First-principles data

DFT-r2SCAN gives CaMgAg [C2/m] a ρλ product along the least favorable axis of 19.2 ×10⁻¹⁶ Ω m².
DFT-r2SCAN gives Zr3PdPt2Zn3 [P-62m] a ρλ product along the least favorable axis of 20.4 ×10⁻¹⁶ Ω m².
DFT-r2SCAN gives MoIr3Al2 [P4/mmm] a ρλ product along the least favorable axis of 21.1 ×10⁻¹⁶ Ω m².
DFT-r2SCAN predicts that CrNi12Sb3 [P4/mmm] has a ρλ product along the least favorable axis of 30.6 ×10⁻¹⁶ Ω m² and a transport spin polarization Pt of 30 %.